Calculated properties

PBE0-D3(BJ)/SMD//B3LYP-D4 run on aqueous cleavage of the Si-O bond of SiF-O at a bridgehead of the cage Si(OSiH2O)3SiH (a cluster model of SiO2) by HF2⁻, 3 additional explicit H₂O, etchant at 1 mol L⁻¹, alternative pathway (associative) rather than the lowest found (remark: this method missed its lab check) finished: Gibbs free energy barrier at 25 °C (largest rise from the reactants or any preceding minimum) = 54.2 kJ mol⁻¹
DLPNO-CCSD(T)/CBS//B3LYP-D4 plus ωB97M-V/SMD solvation run on aqueous cleavage of the Si-Si bond of SiF3-SiH2PH2 (a cluster model of phosphorus-doped silicon) by HF2⁻, 3 extra explicit H2O, [etchant] = 1 M, associative pathway (remark: this method missed its lab check) finished: Gibbs free energy barrier at 25 °C (largest rise from the reactants or any preceding minimum) = 59.7 kJ mol⁻¹, log10 of the Eyring rate constant per bond (s⁻¹) at 25 °C and 1 M etchant = 2.3
PBE0-D3(BJ)/SMD//B3LYP-D4 run on cleavage of the Si–N bond of the silicon nitride cluster model SiF3-N(SiH3)2 by H3PO4 in aqueous solution, 2 additional explicit H₂O, etchant at 1 mol L⁻¹, alternative pathway (associative) rather than the lowest found (remark: this method missed its lab check; ωB97M-V's Si-N barriers are far below those from measured etch rates) finished: Gibbs free energy barrier at 25 °C (largest rise from the reactants or any preceding minimum) = 37.2 kJ mol⁻¹
ωB97M-V/SMD//B3LYP-D4 run on aqueous cleavage of the Si-O bond of Si(OH)3-OC2H5 (a cluster model of deposited SiO2) by water, +3 explicit H2O, pure H2O, associative (remark: this method missed its lab check) finished: Gibbs free energy barrier at 25 °C (largest rise from the reactants or any preceding minimum) = 94.0 kJ mol⁻¹, decadic logarithm of the Eyring–Polanyi rate per bond in s⁻¹ at 25 °C in neat water = -3.7
PBE0-D3(BJ)/SMD//B3LYP-D4 run on aqueous cleavage of the Si-Si bond of Si(OH)-Si at a corner of a ten-atom cage cut from silicon and capped with H, as on a (111) face (a cluster model of silicon) by HF with H3O⁺, explicit solvation by 3 extra waters, 1 molar etchant in preassociated form, associative channel, distinct from the lowest channel identified (remark: this method missed its lab check) finished: Gibbs free energy barrier at 25 °C (largest rise from the reactants or any preceding minimum) = 118.2 kJ mol⁻¹
PBE0-D3(BJ)/SMD//B3LYP-D4 run on the aqueous cleavage of the Sc-N bond of Sc(OH)F(H2O)-NHSc(OH)2(H2O) (a cluster model of ScN) by HF, 3 further explicit waters, etchant at 1 mol/L, a path on which the metal first binds the new group (remark: this method missed its lab check; the metal has fewer neighbors than in many solids, so may react far more easily than its film; the metal may hold too few waters; ωB97M-V's barriers on metals are below measured ones; forms with a further bridge, which can be much lower, were left out) finished: Gibbs free energy barrier at 25 °C (largest rise from the reactants or any preceding minimum) = 44.3 kJ mol⁻¹, log10 of the Eyring rate constant per bond (s⁻¹) at 25 °C and 1 M etchant = 5.0
PBE0-D3(BJ)/SMD//B3LYP-D4 run on rupture of the Si–N linkage of Si(OH)F2–NHSiH3 (a molecular model of silicon nitride) by H3PO4 and H3O⁺ acting together in water, explicit solvation by 3 extra waters, 1 molar etchant in preassociated form, associative channel, distinct from the lowest channel identified (remark: this method missed its lab check; rough, as a constrained structure stands in for a saddle; ωB97M-V's Si-N barriers are far below those from measured etch rates) finished: Gibbs free energy barrier at 25 °C (largest rise from the reactants or any preceding minimum) = 54.2 kJ mol⁻¹
PBE0-D3(BJ)/SMD//B3LYP-D4 run on Si–Si bond cleavage in SiF3-Si(SiH3)(GeH3)2 (SiGe cluster model) by H2O in aqueous solution, neat H₂O, 3 added explicit H₂O, associative route other than the lowest-lying one located (remark: this method missed its lab check) finished: Gibbs free energy barrier at 25 °C (largest rise from the reactants or any preceding minimum) = 75.9 kJ mol⁻¹
r²SCAN-D4/SMD//B3LYP-D4 run on Si-H bond of Si(SiH3)(OH)2-H, a model cluster for silicon, oxidized by aqueous peroxyacetic acid in the presence of HF, explicit solvation +3 H2O, 1 M etchant, components pre-bound, alternative to the lowest path located, one-step oxidation (remark: this method missed its lab check) finished: Gibbs free energy barrier at 25 °C (largest rise from the reactants or any preceding minimum) = 54.5 kJ mol⁻¹
PBE0-D3(BJ)/SMD//B3LYP-D4 run on SiON wet-etch step in which H2PO4⁻ cleaves the Si-O bond of the model cluster Si(NH2)(OH)2-OSiH3 in water, 3 extra explicit H2O, [etchant] = 1 M, associative pathway (remark: this method missed its lab check; probably overstates the barrier, as another protonated group would leave first) finished: Gibbs free energy barrier at 25 °C (largest rise from the reactants or any preceding minimum) = 72.4 kJ mol⁻¹, log10 of the Eyring rate constant per bond (s⁻¹) at 25 °C and 1 M etchant = 0.1
ωB97M-V/SMD//B3LYP-D4 run on neutral aqueous hydrolysis of Si(OH)2F–OSiH3 (a cluster mimicking SiO2) at the Si–O bond, neat H₂O, 4 added explicit H₂O, associative route other than the lowest-lying one located (remark: this method missed its lab check) finished: Gibbs free energy barrier at 25 °C (largest rise from the reactants or any preceding minimum) = 56.7 kJ mol⁻¹
DLPNO-CCSD(T)/CBS//B3LYP-D4 plus ωB97M-V/SMD solvation run on the aqueous cleavage of the Si-O bond of Si(OSiH3)(OH)2-OH (a cluster model of SiO2) by water, 3 further explicit waters, in pure water, associative path (remark: this method missed its lab check) finished: Gibbs free energy barrier at 25 °C (largest rise from the reactants or any preceding minimum) = 94.7 kJ mol⁻¹, decadic logarithm of the Eyring–Polanyi rate per bond in s⁻¹ at 25 °C in neat water = -3.8
r²SCAN-D4/SMD//B3LYP-D4 run on attack by H2O2, with retention of its O–O bond, that ruptures the Zr–O bond of a Zr(OH)F2-OZr(OH)3 cluster representing ZrO2 in aqueous medium, explicit solvation by 3 extra H2O, etchant conc. 1 M, alternate mechanism to the lowest found, via initial addition of the new ligand to the metal (remark: this method missed its lab check; the metal has fewer neighbors than in many solids, so may react far more easily than its film; the metal may hold too few waters; ωB97M-V's barriers on metals are below measured ones; forms with a further bridge, which can be much lower, were left out) finished: Gibbs free energy barrier at 25 °C (largest rise from the reactants or any preceding minimum) = 59.7 kJ mol⁻¹
r²SCAN-D4/SMD//B3LYP-D4 run on oxidation of the Ge-Ge bond in the Ge(OH)3-GeH3 cluster (a model for germanium) by CH3C(O)OOH in the presence of HF in aqueous medium, 3 extra explicit water molecules, etchant 1 M with components pre-complexed, non-lowest alternative, multi-step oxidation (remark: this method missed its lab check; ωB97M-V's barriers for Ge and SiGe are far above those from measured etch rates) finished: Gibbs free energy barrier at 25 °C (largest rise from the reactants or any preceding minimum) = 54.1 kJ mol⁻¹
ωB97M-V/SMD//B3LYP-D4 run on rupture of the Si–Br bond of the post-halogen-etch silicon model cluster Si(SiH3)3–Br by H3PO4(aq), 3 extra explicit H2O, [etchant] = 1 M, associative pathway (remark: this method missed its lab check) finished: Gibbs free energy barrier at 25 °C (largest rise from the reactants or any preceding minimum) = 25.1 kJ mol⁻¹, log10 of the Eyring rate constant per bond (s⁻¹) at 25 °C and 1 M etchant = 8.4, log_10 of the second-order transition-state theory rate constant per bond in M⁻¹ s⁻¹ (25 °C, dilute limit) = 8.4
ωB97M-V/SMD//B3LYP-D4 run on reaction of the F⁻ anion with the silicon nitride model compound Si(OH)3-NHSiH3 to break the Si–N bond under aqueous conditions, 6 extra explicit H2O, [etchant] = 1 M, associative pathway (remark: this method missed its lab check; ωB97M-V's Si-N barriers are far below those from measured etch rates) finished: Gibbs free energy barrier at 25 °C (largest rise from the reactants or any preceding minimum) = 47.8 kJ mol⁻¹, log10 of the Eyring rate constant per bond (s⁻¹) at 25 °C and 1 M etchant = 4.4, log_10 of the second-order transition-state theory rate constant per bond in M⁻¹ s⁻¹ (25 °C, dilute limit) = 4.4
PBE0-D3(BJ)/SMD//B3LYP-D4 run on aqueous cleavage of the Si-As bond of SiH2(OH)-AsH2 (a cluster model of arsenic-doped silicon) by OH⁻ with N(CH3)4⁺, 1 M pre-complexed etchant, +3 explicit H2O, associative route (remark: this method missed its lab check) finished: Gibbs free energy barrier at 25 °C (largest rise from the reactants or any preceding minimum) = 60.3 kJ mol⁻¹, log₁₀(k_TST/s⁻¹) per bond (25 °C, [preassociated etchant] = 1 M) = 2.2
r²SCAN-D4/SMD//B3LYP-D4 run on the aqueous cleavage of the Si-N bond of Si(NH2)F2-NHSiH3 (a cluster model of silicon nitride) by F⁻ with NH4⁺, 3 further explicit waters, etchant at 1 mol/L, its parts already together, associative path (remark: this method missed its lab check; probably overstates the barrier, as another protonated group would leave first; ωB97M-V's Si-N barriers are far below those from measured etch rates) finished: Gibbs free energy barrier at 25 °C (largest rise from the reactants or any preceding minimum) = 28.4 kJ mol⁻¹, log₁₀(k_TST/s⁻¹) per bond (25 °C, [preassociated etchant] = 1 M) = 7.8
LC-ωPBE-D3(BJ)/SMD//B3LYP-D4 run on the aqueous cleavage of the Si-N bond of Si(NHSiH3)2(NH2)-NH2 (a cluster model of silicon nitride) by HO2⁻ (keeping its O-O bond), 3 further explicit waters, etchant at 1 mol/L, associative path (remark: this method missed its lab check; ωB97M-V's Si-N barriers are far below those from measured etch rates) finished: Gibbs free energy barrier at 25 °C (largest rise from the reactants or any preceding minimum) = 37.9 kJ mol⁻¹, log10 of the Eyring rate constant per bond (s⁻¹) at 25 °C and 1 M etchant = 6.2
LC-ωPBE-D3(BJ)/SMD//B3LYP-D4 run on aqueous oxidation of the Si-H bond of Si(OH)-H on an edge of a ten-atom cage cut from silicon and capped with H, as on a (100) face (a cluster model of silicon) by H2O2 with F⁻, 3 additional explicit water molecules, 1 M preassociated etchant, stepwise oxidation (remark: this method missed its lab check) finished: Gibbs free energy barrier at 25 °C (largest rise from the reactants or any preceding minimum) = 114.3 kJ mol⁻¹, log₁₀(k_TST/s⁻¹) per bond (25 °C, [preassociated etchant] = 1 M) = -7.2
r²SCAN-D4/SMD//B3LYP-D4 run on Ge(GeH3)2(OH)-GeH3/H2O etch reaction (germanium cluster model, Ge-Ge bond breaking, NH3-assisted, aqueous), 3 extra explicit H2O, [etchant] = 1 M, associative pathway (remark: this method missed its lab check; ωB97M-V's barriers for Ge and SiGe are far above those from measured etch rates) finished: Gibbs free energy barrier at 25 °C (largest rise from the reactants or any preceding minimum) = 94.4 kJ mol⁻¹, log10 of the Eyring rate constant per bond (s⁻¹) at 25 °C and 1 M etchant = -3.7
r²SCAN-D4/SMD//B3LYP-D4 run on HF2⁻ attack on cluster-modeled low-k organosilicate (Si(CH3)(OH)2-OSiH3) in water with Si-O bond rupture, no further explicit waters, etchant at 1 mol/L, associative path (remark: this method missed its lab check; with so few waters the barrier may be far off) finished: Gibbs free energy barrier at 25 °C (largest rise from the reactants or any preceding minimum) = 49.2 kJ mol⁻¹, log10 of the Eyring rate constant per bond (s⁻¹) at 25 °C and 1 M etchant = 4.2
PBE0-D3(BJ)/SMD//B3LYP-D4 run on aqueous-phase OH⁻-induced Zn–O cleavage of Zn(OH)(H2O)2–OSn(OH)3 (a cluster representing an oxide of In, Ga, Zn or Sn, such as IGZO or ITO), 3 additional explicit water molecules, 1 M etchant, hydrolysis (remark: this method missed its lab check; the metal has fewer neighbors than in many solids, so may react far more easily than its film; the metal may hold too few waters; ωB97M-V's barriers on metals are below measured ones; forms with a further bridge, which can be much lower, were left out) finished: Gibbs free energy barrier at 25 °C (largest rise from the reactants or any preceding minimum) = 45.4 kJ mol⁻¹, log10 of the Eyring rate constant per bond (s⁻¹) at 25 °C and 1 M etchant = 4.8
ωB97M-V/C-PCM//B3LYP-D4 run on the aqueous oxidation of the Si-H bond of SiF3-H by H2O2 with NH3, 3 further explicit waters, etchant at 1 mol/L, its parts already together, an alternative to the lowest path found, multistep oxidation (remark: this method missed its lab check; rough, as a constrained structure stands in for a saddle; probably too high, as this functional overestimates saddles with a long O-O bond) finished: Gibbs free energy barrier at 25 °C (largest rise from the reactants or any preceding minimum) = 88.8 kJ mol⁻¹
PBE0-D3(BJ)/SMD//B3LYP-D4 run on Si–O bond cleavage in Si(OSiH3)(OH)2-OSiH3 (a cluster model of SiO2) by H3PO4 in aqueous solution, no further explicit waters, etchant at 1 mol/L, associative path (remark: this method missed its lab check) finished: Gibbs free energy barrier at 25 °C (largest rise from the reactants or any preceding minimum) = 75.0 kJ mol⁻¹, log10 of the Eyring rate constant per bond (s⁻¹) at 25 °C and 1 M etchant = -0.4
LC-ωPBE-D3(BJ)/SMD//B3LYP-D4 run on oxidation of the Si-Ge linkage of the cluster SiH2(GeH3)-GeH3, modelling SiGe, by aqueous CH₃COOOH in the presence of HF, 3 extra explicit water molecules, etchant 1 M with components pre-complexed, non-lowest alternative, multi-step oxidation (remark: this method missed its lab check; rough, as a constrained structure stands in for a saddle; ωB97M-V's barriers for Ge and SiGe are far above those from measured etch rates) finished: Gibbs free energy barrier at 25 °C (largest rise from the reactants or any preceding minimum) = 136.4 kJ mol⁻¹
PBE0-D3(BJ)/SMD//B3LYP-D4 run on aqueous cleavage of the Si-Ge bond of Si(OH)2-Ge on an edge of a ten-atom cage cut from silicon and capped with H, as on a (100) face, with Si elsewhere (a cluster model of SiGe) by water, +3 explicit H2O, pure H2O, associative (remark: this method missed its lab check; ωB97M-V's barriers for Ge and SiGe are far above those from measured etch rates) finished: Gibbs free energy barrier at 25 °C (largest rise from the reactants or any preceding minimum) = 50.3 kJ mol⁻¹, decadic logarithm of the Eyring–Polanyi rate per bond in s⁻¹ at 25 °C in neat water = 4.0
ωB97M-V/SMD//B3LYP-D4 run on the aqueous cleavage of the Si-O bond of Si(OH)2F-OSi(OH)3 (a cluster model of SiO2) by water, 1 further explicit water, in pure water, an alternative to the lowest path found, associative path (remark: this method missed its lab check) finished: Gibbs free energy barrier at 25 °C (largest rise from the reactants or any preceding minimum) = 81.5 kJ mol⁻¹
PBE0-D3(BJ)/SMD//B3LYP-D4 run on W–N bond breaking by HF2⁻(aq) in the WO2(OH)-NHWO2OH cluster model of an oxidized W nitride surface, microsolvated by 3 extra waters, 1 mol/L etchant, metal binds the entering ligand first (remark: this method missed its lab check; the metal has fewer neighbors than in many solids, so may react far more easily than its film; the metal may hold too few waters; ωB97M-V's barriers on metals are below measured ones; forms with a further bridge, which can be much lower, were left out) finished: Gibbs free energy barrier at 25 °C (largest rise from the reactants or any preceding minimum) = 21.9 kJ mol⁻¹, log10 of the Eyring rate constant per bond (s⁻¹) at 25 °C and 1 M etchant = 9.0
ωB97M-V/C-PCM//B3LYP-D4 run on Si-Ge bond oxidation in an aqueous medium with H2O2 as the oxidizing agent (SiGe represented by a Si(GeH3)(OH)2-GeH3 cluster), explicit solvation by 2 extra waters, 1 molar etchant, oxidation in more than one elementary step (remark: this method missed its lab check; a lower path may exist; ωB97M-V's barriers for Ge and SiGe are far above those from measured etch rates) finished: Gibbs free energy barrier at 25 °C (largest rise from the reactants or any preceding minimum) = 100.7 kJ mol⁻¹, log10 of the Eyring rate constant per bond (s⁻¹) at 25 °C and 1 M etchant = -4.9
ωB97M-V/C-PCM//B3LYP-D4 run on In–Sb bond cleavage in InCl2(H2O)-SbH2 (a cluster model of InSb) by HCl in aqueous solution, 3 additional H2O treated explicitly, pre-associated etchant at 1 mol dm⁻³, initial addition of the new group to the metal as an alternative to the lowest route found (remark: this method missed its lab check; the metal has fewer neighbors than in many solids, so may react far more easily than its film; the metal may hold too few waters; ωB97M-V's barriers on metals are below measured ones) finished: Gibbs free energy barrier at 25 °C (largest rise from the reactants or any preceding minimum) = 89.1 kJ mol⁻¹
ωB97M-V/SMD//B3LYP-D4 run on Ge-H bond cleavage of cluster Ge(GeH3)3-H (Ge model) by OH⁻(aq) with N(CH3)4⁺(aq), 1 M pre-complexed etchant, +3 explicit H2O, direct reaction, no adduct formed (remark: this method missed its lab check; ωB97M-V's barriers for Ge and SiGe are far above those from measured etch rates) finished: Gibbs free energy barrier at 25 °C (largest rise from the reactants or any preceding minimum) = 113.8 kJ mol⁻¹, log₁₀(k_TST/s⁻¹) per bond (25 °C, [preassociated etchant] = 1 M) = -7.1